Calculated properties

| Crystal | Space group | Method | Energy of mixing from TiVMnFe and TiVMnCo in the P4mm structure [meV/atom] |
|---|---|---|---|
| Ti2V2Mn2FeCo | P4mm | SevenNet-0 (machine-learned potential) | 16.41 |